DFT results

When the reaction C2H5S* → C2H5* + S* at a full inhibitor layer of ethanethiol (bound by EtSH → C2H5S* + ½ H2; 6.3 per nm²) on clean Ru(0001) (1.57 nm² cell) is calculated with r2SCAN+rVV10 (remark: this method missed its lab check on layers' densities and losses; the products may lie far above their lowest places), the reaction energy ΔE, products in the adsorbed state is -0.01 eV.
When the elementary step CF3C(O)CC(CF3)O* + * → CF2C(O)CC(CF3)O* + F* on Rh(211) is calculated with RPBE//rev-vdW-DF2 (remark: not checked against measurements), the reaction energy for separately adsorbed reactants and products is -1.05 eV.